| formula | symmetry | method | remark | result |
|---|---|---|---|---|
| Y2PdGa | P21/m | r²SCAN | - | maximum ρλ over the transport axes 29.5 ×10⁻¹⁶ Ω m² |
| EuHfF7 | P21 | r2SCAN shifted to the HSE06 gap | - | refractive index at 589 nm in a direction 13° from the a axis 1.43; refractive index along the b axis at 589 nm 1.44; refractive index at 589 nm at 26° to the c axis 1.45 |
| AgCoRhF6 | P312 | r2SCAN+U | - | μ_0M_s 0.28 T |
| Ag11In9 | P2/m | r²SCAN | - | atomic volume 20.7 Å³ per atom |
| BaErAgSe3 | Cmcm | r2SCAN+rVV10 | 4f levels left out | formation energy relative to the convex hull 0.0 meV/atom; density ρ 6.84 g cm⁻³ |
| BaBr2F8 | I-4 | r2SCAN shifted to the HSE06 gap | - | refractive index at 589 nm (E ⊥ c) 1.76; index of refraction for c-polarized light (589 nm) 1.58 |
| ScPd5Sn | P4/mmm | r²SCAN | - | interband contribution to ε2 at 0.5 eV 8.8; interband contribution to ε2 at 0.75 eV 20; interband contribution to ε2 at 1 eV 18; interband contribution to ε2 at 1.25 eV 19; interband contribution to ε2 at 1.5 eV 32; interband contribution to ε2 at 2 eV 31 |
| Nb2RuAl3 | P63/mmc | r²SCAN | - | main component Vzz of the EFG tensor at Nb 1.37 ×10²¹ V/m²; niobium electric field gradient (EFG) asymmetry parameter 0.00; size of the Nb NMR quadrupolar coupling CQ 10.6 MHz; highest-frequency Nb NQR line 1.76 MHz; main component Vzz of the EFG tensor at Ru 0.64 ×10²¹ V/m²; ruthenium electric field gradient (EFG) asymmetry parameter 0.00 |
| AuSn2P | R-3m | r²SCAN | - | Bader partial charge averaged over Au sites -0.75 e; Bader partial charge averaged over Sn sites 0.84 e; Bader partial charge averaged over P sites -0.94 e |
| Ta2VFe3 | R-3m | r²SCAN | - | atomic volume 13.7 Å³ per atom |
| TlGa5I6 | C2/m | r2SCAN+rVV10 | - | formation energy relative to the convex hull 117 meV/atom; cohesive energy per atom 2.52 eV per atom; density ρ 5.11 g cm⁻³; ΔEf with SOC -0.315 eV per atom |
| FrUSe2 | P63/mmc | r2SCAN+rVV10 | - | site-resolved magnetic moment (U) 2.66 μ_B; site-resolved magnetic moment (Se) -0.04 μ_B |